First-principles data

Within LMBJ, In substituting for Sn in ilmenite CdSnO3 [R-3] (1 in 8) is found to have a theoretical maximum gap around the Fermi energy of 2.989 eV and a theoretical E_LUMO − E_HOMO of 0.000 eV. Experiment gives undoped CdSnO3 (ilmenite, R-3) a band gap of 3.07 eV.

Hf3TiZr4O4 [P3m1] was studied in MACE-MPA-0 (machine-learned potential), where its Debye temperature (elastic) equals 380.7 K.